First-principles data

crystal	symmetry	functional	bulk modulus [GPa]
Fe₃Pd₄	C2/m	r2SCAN meta-GGA	175
Ge₈Te₇Se	R3m	r²SCAN+rVV10	37
Co₂Ru₃Ga₃	R3m	r2SCAN meta-GGA	202
Sc₂CoCuSn₂	P3m1	r2SCAN meta-GGA	88